Simulation summary

## Zn₂NaRb₃F₉ in P3̄m1
DFT (r2SCAN) results
average atomic basin volume of rubidium from Bader analysis: 22.5 Å³
average atomic basin volume of sodium from Bader analysis: 7.6 Å³
average atomic basin volume of zinc from Bader analysis: 7.9 Å³
average atomic basin volume of fluorine from Bader analysis: 13.9 Å³

## D022 NbAl3 in I4/mmm
DFT (r2SCAN) results
average atomic basin volume of niobium from Bader analysis: 20.9 Å³
average atomic basin volume of aluminum from Bader analysis: 14.1 Å³

## SnNi₄Ca₂Si in P3̄m1
DFT (r2SCAN) results
average atomic basin volume of calcium from Bader analysis: 14.6 Å³
average atomic basin volume of nickel from Bader analysis: 17.8 Å³
average atomic basin volume of tin from Bader analysis: 24.2 Å³
average atomic basin volume of silicon from Bader analysis: 21.8 Å³

## NiRh4Al3 in P4/mmm
DFT (r2SCAN) results
average atomic basin volume of nickel from Bader analysis: 10.5 Å³
average atomic basin volume of rhodium from Bader analysis: 19.7 Å³
average atomic basin volume of aluminum from Bader analysis: 5.0 Å³

## Pu₂CrRb₃Te₆ in C2/m
r2SCAN+rVV10 results
average atomic basin volume of rubidium from Bader analysis: 30.0 Å³
average atomic basin volume of chromium from Bader analysis: 13.5 Å³
average atomic basin volume of plutonium from Bader analysis: 23.6 Å³
average atomic basin volume of tellurium from Bader analysis: 47.0 Å³

## IrTi₃Se₈ in R3̄m
r2SCAN+rVV10 results
average atomic basin volume of titanium from Bader analysis: 9.4 Å³
average atomic basin volume of iridium from Bader analysis: 17.0 Å³
average atomic basin volume of selenium from Bader analysis: 27.4 Å³

## Co₂ZrHfSb₂ in Pm
DFT (r2SCAN) results
average atomic basin volume of hafnium from Bader analysis: 14.6 Å³
average atomic basin volume of zirconium from Bader analysis: 14.5 Å³
average atomic basin volume of cobalt from Bader analysis: 15.7 Å³
average atomic basin volume of antimony from Bader analysis: 25.1 Å³

## PdSbO₄ in Pnc2
DFT (r2SCAN) results
average atomic basin volume of palladium from Bader analysis: 12.4 Å³
average atomic basin volume of antimony from Bader analysis: 9.0 Å³
average atomic basin volume of oxygen from Bader analysis: 11.7 Å³